Relaxed structures from a DFT study of Be on Ge's site in Ge4Se3S (P-1)

They can include metastable forms and reference structures, such as a clean host or a free molecule. Learned potentials proposed many of the starting structures, and made any amorphous part.

A periodic cell (BeGe31S8Se24, charge -2), relaxed in r2SCAN+rVV10 with forces of up to 0.14 eV/Å left:
64
Lattice="-11.7588 0.0165 -0.0215 3.5389 -2.9523 -10.8487 -3.7098 -11.5476 0.0072" pbc="T T T"
Ge -11.773 -13.35 -9.625
Ge -6.996 -7.614 -9.557
Ge -5.8 -13.473 -9.472
Ge -9.352 -10.54 -9.539
Ge -4.51 -4.814 -9.422
Ge 1.401 -4.758 -9.361
Se -8.335 -13.82 -9.263
Se -0.049 -10.895 -9.266
Ge -0.99 -7.783 -9.317
Se -5.821 -10.953 -9.178
Ge -3.245 -10.603 -9.166
Se -3.507 -8.069 -9.173
Se -9.476 -8.006 -9.176
Se -1.097 -5.208 -9.166
Se -7.017 -5.11 -9.16
Se -2.493 -13.762 -9.138
S -8.859 -10.919 -7.135
Se -6.502 -7.998 -7.053
S -4.035 -5.148 -7.053
Se -7.618 -2.115 -7.081
S -9.957 -5.122 -7.009
Se -1.704 -2.237 -6.979
Ge -8.806 -13.313 -6.762
S -2.941 -10.853 -6.774
Se -0.646 -8.082 -6.807
Ge -6.488 -10.541 -6.736
Ge -3.996 -7.563 -6.705
Ge -1.634 -4.785 -6.689
Ge -2.88 -13.286 -6.559
Ge -9.886 -7.577 -6.588
Ge -7.592 -4.635 -6.582
Be -1.319 -9.983 -5.625
Ge -12.563 -12.246 -4.508
Ge -10.655 -9.961 -4.497
Ge -11.166 -3.989 -4.222
Ge -4.797 -9.623 -4.084
Ge -7.777 -7.068 -4.117
Ge -2.094 -6.75 -4.129
Ge -5.401 -4.032 -4.12
Ge -3.192 -1.157 -4.106
Se -10.145 -12.345 -3.961
Se -11.273 -6.509 -3.873
S -8.85 -3.784 -3.909
Se -4.442 -12.199 -3.845
S -7.578 -9.432 -3.811
S -2.242 -9.142 -3.831
S -3.024 -3.573 -3.769
Se -5.298 -6.525 -3.702
Se -10.842 -9.429 -1.923
Se -9.452 -0.566 -1.931
Se -5.974 -3.608 -1.661
Se -11.784 -3.529 -1.708
Se -8.282 -6.588 -1.635
Se -2.36 -6.413 -1.592
Ge -8.505 -4.022 -1.596
Se -3.617 -0.704 -1.607
Ge -7.444 -9.669 -1.467
Ge -13.323 -9.647 -1.503
Se -4.863 -9.392 -1.535
Ge -10.798 -6.937 -1.409
Ge -2.528 -3.874 -1.401
Ge -6.124 -1.071 -1.394
Ge -0.134 -1.018 -1.397
Ge -4.797 -6.9 -1.044

A periodic cell (BeGe31S8Se24), relaxed in HSE06:
64
Lattice="-11.7588 0.0165 -0.0215 3.5389 -2.9523 -10.8487 -3.7098 -11.5476 0.0072" pbc="T T T"
Ge -11.756 -13.452 -9.544
Ge -5.875 -13.426 -9.489
Ge -3.499 -10.565 -9.463
Ge -6.95 -7.643 -9.514
Ge -1.078 -7.642 -9.505
Ge -9.296 -10.556 -9.429
Ge -4.516 -4.784 -9.42
Ge 1.363 -4.826 -9.41
Se -8.361 -13.802 -9.186
Se -2.482 -13.839 -9.216
Se -5.994 -10.895 -9.18
Se -0.06 -10.939 -9.244
Se -9.45 -8.031 -9.239
Se -3.58 -8.031 -9.226
Se -7.035 -5.119 -9.196
Se -1.159 -5.132 -9.18
Be -1.07 -10.19 -7.511
S -8.885 -10.904 -7.06
S -2.91 -10.906 -7.087
S -9.957 -5.184 -7.073
S -4.061 -5.147 -7.059
Se -0.648 -8.13 -6.995
Se -6.54 -7.97 -7.013
Se -7.63 -2.189 -7.05
Se -1.69 -2.201 -7.007
Ge -8.831 -13.312 -6.702
Ge -2.854 -13.324 -6.732
Ge -6.512 -10.51 -6.696
Ge -9.881 -7.617 -6.748
Ge -4.011 -7.556 -6.717
Ge -7.582 -4.734 -6.715
Ge -1.681 -4.741 -6.703
Ge -10.23 -9.7 -4.094
Ge -4.326 -9.749 -4.116
Ge -2.012 -6.971 -4.135
Ge -7.899 -6.928 -4.138
Ge -11.309 -3.959 -4.136
Ge -5.435 -3.962 -4.126
Ge -3.107 -1.16 -4.138
Ge -9.016 -1.142 -4.115
Se -10.194 -12.261 -3.827
Se -4.299 -12.289 -3.821
S -7.848 -9.333 -3.778
Se -11.259 -6.503 -3.843
Se -5.385 -6.505 -3.841
S -3.055 -3.568 -3.791
S -8.934 -3.545 -3.786
S -1.955 -9.364 -3.746
Se -11.848 -3.582 -1.659
Se -10.757 -9.35 -1.618
Se -4.874 -9.371 -1.645
Se -2.459 -6.467 -1.647
Se -8.343 -6.449 -1.643
Se -5.962 -3.578 -1.644
Se -9.433 -0.679 -1.627
Se -3.551 -0.685 -1.644
Ge -13.282 -9.69 -1.407
Ge -7.391 -9.704 -1.417
Ge -8.477 -3.917 -1.419
Ge -2.607 -3.939 -1.426
Ge -10.84 -6.822 -1.342
Ge -4.953 -6.843 -1.34
Ge -0.172 -1.072 -1.326
Ge -6.048 -1.049 -1.347

A periodic cell (BeGe31S8Se24, charge -2), relaxed in HSE06:
64
Lattice="-11.7588 0.0165 -0.0215 3.5389 -2.9523 -10.8487 -3.7098 -11.5476 0.0072" pbc="T T T"
Ge -11.795 -13.375 -9.589
Ge -5.978 -13.316 -9.606
Ge -9.373 -10.518 -9.45
Ge -6.984 -7.564 -9.519
Ge -4.674 -4.709 -9.509
Ge -3.461 -10.563 -9.363
Ge -1.055 -7.682 -9.438
Ge 1.374 -4.814 -9.363
Se -2.501 -13.827 -9.205
Se -9.469 -8.001 -9.173
Se -3.556 -8.03 -9.185
Se -1.143 -5.16 -9.171
Se -8.451 -13.734 -9.138
Se -0.073 -10.915 -9.071
Se -5.986 -10.846 -9.066
Se -7.112 -5.079 -9.034
S -4.057 -5.124 -7.101
S -8.872 -10.932 -6.995
S -2.871 -10.922 -7.024
Be -0.81 -10.409 -7.005
Se -6.515 -7.932 -6.997
S -10.067 -5.121 -6.971
Se -7.592 -2.208 -6.998
Se -1.761 -2.203 -7.041
Se -0.657 -8.141 -6.949
Ge -2.969 -13.34 -6.719
Ge -9.937 -7.538 -6.652
Ge -3.991 -7.502 -6.694
Ge -1.701 -4.733 -6.704
Ge -5.031 -1.833 -6.623
Ge -6.46 -10.413 -6.511
Ge -7.754 -4.711 -6.31
Ge -10.465 -10.16 -5.2
Ge -12.367 -12.278 -5.136
Ge -11.243 -4.103 -4.159
Ge -7.848 -7.035 -4.086
Ge -1.964 -7.046 -4.052
Ge -5.404 -3.956 -4.081
Ge -3.06 -1.122 -4.074
Se -10.122 -12.326 -4.028
Ge -4.288 -9.748 -3.999
S -8.922 -3.767 -3.955
S -7.625 -9.347 -3.884
Se -11.239 -6.632 -3.765
Se -5.33 -6.469 -3.792
Se -4.282 -12.276 -3.717
S -3.039 -3.538 -3.745
S -1.918 -9.402 -3.61
Se -6.033 -3.517 -1.664
Ge -7.431 -9.621 -1.569
Se -8.283 -6.547 -1.591
Se -2.429 -6.442 -1.568
Ge -8.544 -3.985 -1.637
Se -11.785 -3.614 -1.638
Se -9.385 -0.704 -1.569
Se -3.647 -0.639 -1.634
Se -10.721 -9.45 -1.527
Se -4.855 -9.333 -1.538
Ge -6.174 -0.947 -1.452
Ge -2.538 -3.911 -1.389
Ge -4.928 -6.808 -1.293
Ge -13.179 -9.789 -1.222
Ge -10.773 -6.984 -1.245
Ge -0.039 -1.11 -1.21

A periodic cell (BeGe31S8Se24), relaxed in DD-RSH-CAM:
64
Lattice="-11.7588 0.0165 -0.0215 3.5389 -2.9523 -10.8487 -3.7098 -11.5476 0.0072" pbc="T T T"
Ge -11.754 -13.452 -9.554
Ge -5.873 -13.426 -9.5
Ge -3.497 -10.568 -9.469
Ge -6.95 -7.641 -9.523
Ge -1.078 -7.641 -9.515
Ge -9.294 -10.559 -9.432
Ge -4.513 -4.787 -9.424
Ge 1.366 -4.83 -9.413
Se -0.063 -10.934 -9.25
Se -8.361 -13.802 -9.187
Se -2.483 -13.84 -9.217
Se -5.997 -10.892 -9.182
Se -9.451 -8.03 -9.239
Se -3.581 -8.031 -9.225
Se -7.037 -5.114 -9.198
Se -1.161 -5.127 -9.182
Be -1.07 -10.194 -7.506
S -8.884 -10.902 -7.054
S -2.912 -10.901 -7.084
S -9.959 -5.185 -7.068
S -4.063 -5.145 -7.054
Se -7.637 -2.193 -7.05
Se -0.655 -8.131 -6.993
Se -6.546 -7.968 -7.011
Se -1.694 -2.2 -7.006
Ge -8.835 -13.31 -6.693
Ge -2.853 -13.32 -6.723
Ge -6.511 -10.51 -6.686
Ge -9.883 -7.618 -6.736
Ge -4.013 -7.555 -6.706
Ge -7.583 -4.737 -6.706
Ge -1.681 -4.741 -6.694
Ge -10.226 -9.695 -4.098
Ge -4.326 -9.747 -4.124
Ge -2.011 -6.973 -4.146
Ge -7.899 -6.929 -4.149
Ge -11.31 -3.956 -4.147
Ge -5.436 -3.961 -4.135
Ge -3.105 -1.162 -4.148
Ge -9.016 -1.147 -4.123
Se -10.189 -12.261 -3.829
Se -4.293 -12.289 -3.823
S -1.954 -9.365 -3.75
S -7.844 -9.333 -3.784
Se -11.254 -6.502 -3.845
Se -5.38 -6.506 -3.844
S -3.054 -3.571 -3.797
S -8.933 -3.549 -3.792
Se -11.846 -3.585 -1.657
Se -10.757 -9.355 -1.612
Se -4.873 -9.377 -1.641
Se -2.458 -6.467 -1.647
Se -8.342 -6.45 -1.642
Se -5.96 -3.581 -1.64
Se -9.433 -0.679 -1.624
Se -3.55 -0.686 -1.642
Ge -13.285 -9.687 -1.403
Ge -7.394 -9.701 -1.413
Ge -8.48 -3.915 -1.416
Ge -2.609 -3.935 -1.423
Ge -10.84 -6.823 -1.333
Ge -4.954 -6.844 -1.331
Ge -0.173 -1.072 -1.316
Ge -6.049 -1.049 -1.337

A periodic cell (BeGe31S8Se24, charge -2), relaxed in DD-RSH-CAM:
64
Lattice="-11.7588 0.0165 -0.0215 3.5389 -2.9523 -10.8487 -3.7098 -11.5476 0.0072" pbc="T T T"
Ge -11.796 -13.377 -9.605
Ge -5.979 -13.316 -9.62
Ge -9.372 -10.52 -9.46
Ge -6.986 -7.564 -9.532
Ge -4.67 -4.71 -9.517
Ge -3.46 -10.566 -9.369
Ge -1.055 -7.684 -9.448
Ge 1.378 -4.818 -9.364
Se -2.505 -13.829 -9.205
Se -9.472 -8.001 -9.173
Se -3.558 -8.03 -9.186
Se -1.143 -5.16 -9.171
Se -8.453 -13.734 -9.136
Se -0.076 -10.915 -9.075
Se -5.987 -10.845 -9.066
Se -7.113 -5.077 -9.036
S -4.058 -5.123 -7.097
S -8.869 -10.931 -6.996
S -2.873 -10.919 -7.022
Be -0.811 -10.412 -7.001
Se -6.516 -7.928 -6.998
S -10.069 -5.12 -6.964
Se -7.592 -2.209 -7.001
Se -1.764 -2.2 -7.041
Se -0.66 -8.142 -6.949
Ge -2.969 -13.338 -6.71
Ge -3.991 -7.501 -6.685
Ge -1.702 -4.733 -6.695
Ge -9.937 -7.537 -6.639
Ge -5.029 -1.833 -6.61
Ge -6.458 -10.411 -6.498
Ge -7.755 -4.71 -6.296
Ge -10.456 -10.153 -5.202
Ge -12.376 -12.287 -5.135
Ge -11.242 -4.101 -4.172
Ge -7.849 -7.037 -4.098
Ge -1.964 -7.049 -4.066
Ge -5.405 -3.954 -4.09
Ge -3.061 -1.124 -4.084
Se -10.124 -12.326 -4.021
Ge -4.289 -9.75 -4.009
S -8.92 -3.756 -3.955
S -7.634 -9.352 -3.888
Se -11.235 -6.633 -3.764
Se -5.329 -6.471 -3.794
Se -4.279 -12.28 -3.716
S -3.038 -3.54 -3.748
S -1.918 -9.405 -3.613
Se -6.03 -3.518 -1.66
Ge -7.435 -9.62 -1.566
Se -8.278 -6.546 -1.591
Se -2.429 -6.441 -1.572
Ge -8.544 -3.981 -1.632
Se -11.783 -3.617 -1.639
Se -9.38 -0.708 -1.572
Se -3.643 -0.639 -1.633
Se -10.716 -9.451 -1.527
Se -4.858 -9.333 -1.539
Ge -2.54 -3.908 -1.384
Ge -6.173 -0.946 -1.436
Ge -4.93 -6.805 -1.283
Ge -13.179 -9.789 -1.219
Ge -10.77 -6.981 -1.233
Ge -0.037 -1.113 -1.198
